Calculated properties

The reaction Ca-O + H2 → Ca-H + H-O of one molecule with one Ca-O bond in amorphous phase of CaMgSi2O6 (one typical bond of length 2.33 Å, attacked Ca linked to 8 O, leaving O linked to 1 Si, 1 Mg and 2 Ca making 84°, 91° and 140° with the bond) was studied in r2SCAN on r2SCAN+rVV10 geometries (remark: not checked against measurements; a learned potential made the glass; the search is unsure in glasses with a metal), where its encounter complex energy relative to the infinitely separated molecule and glass equals 0.65 eV. Within r2SCAN on r2SCAN+rVV10 geometries, the reaction W-O + H2 → W-H + H-O of one molecule with one W-O bond in amorphous WO3 (at one 1.83 Å bond picked as typical, with the attacked W bonded to 6 O, and the leaving O to 2 W at an angle of 112° to the bond) (remark: not checked against measurements; a learned potential made the glass; its cells are open ones, with large voids; the search is unsure in glasses with a metal) is found to have an encounter complex energy relative to the infinitely separated molecule and glass of -0.02 eV.